Computed values

When the etch reaction MnCl2(s) + 2 SMe2(g) → MnCl2(SMe2)2(g) of MnCl$_{2}$ in its bulk form (space group R-3m) is calculated with ωB97M-V//r2SCAN+rVV10 (remark: only r2SCAN+rVV10 has a lab check's verdict), the overall reaction energy per atom removed is 0.64 eV.